Computed values

RPBE + defect scattering theory run on tantalum (No. 229), Co(Ta) defect (remark: it's magnetic in only some functionals) finished: residual resistivity in the dilute limit = 3.03 μΩ cm per at.%